Computed values

Ca2RuH6 (space group Fm-3m, No. 225)
functional: HSE06
theoretical min. direct gap: 3.91 eV

tetragonal arsenic pentoxide
functional: HSE06
theoretical min. direct gap: 3.66 eV
theoretical fundamental gap including spin–orbit effects: 3.66 eV

AlTiTaO6 (space group Pnc2)
functional: HSE06
theoretical min. direct gap: 4.09 eV
theoretical fundamental gap including spin–orbit effects: 3.96 eV

Sr2Y2O5 (space group P21/m, No. 11)
functional: r²SCAN
theoretical min. direct gap: 3.20 eV

TmSc3O6 (space group Ia-3, No. 206)
functional: r²SCAN
remark: 4f levels left out
theoretical min. direct gap: 4.29 eV

BaCa2MnPHF4 (space group R3m, No. 160)
functional: HSE06
theoretical min. direct gap: 2.71 eV

Cr2ZrGeSe6 (space group Fdd2, No. 43)
functional: r²SCAN
theoretical min. direct gap: 0.75 eV

PdVF5 (space group P42/mnm, No. 136)
functional: r2SCAN+U
theoretical min. direct gap: 0.74 eV

W10O3N15 (space group Cm, No. 8)
functional: HSE06
theoretical min. direct gap: 0.93 eV
crystal density: 12.15 g/cm3
E_hull (compound itself excluded from the hull): 56 meV per atom

AgMn2AlTe4 (space group P-4m2)
functional: HSE06
theoretical min. direct gap: 1.36 eV
theoretical fundamental gap including spin–orbit effects: 1.17 eV

MnNbO4 (space group I41md, No. 109)
functional: r2SCAN+U
theoretical min. direct gap: 0.86 eV

Ca3TeSe2 (space group P63/mmc, No. 194)
functional: r²SCAN
theoretical min. direct gap: 2.72 eV